Computed values

α-cristobalite SiO2(101) with 4.9 single silanols per nm², band of the rock of CH3 bonded to C (the highest in wavenumber of 3 such; 4 modes per cell) at the reacting site after the step O-H* + Mo(NtBu)2(NMe2)2 → O-Mo(NtBu)2(NMe2)* + HNMe2, 1.6 nm² cell; rev-vdW-DF2 (remark: such values missed their lab check in r2SCAN+rVV10; the product may have lower forms); ω_harm (intensity-weighted mean) 1009 cm⁻¹